Computed values

Formula & Space group & Method & Result \\
\hline
tetragonal CuFeMnRuTi2 & P4/nmm & r2SCAN meta-GGA & formation enthalpy -0.33 eV/atom \\
cubic intermetallic CoNi7 & Fm-3m & r2SCAN meta-GGA & incompressibility 217 GPa \\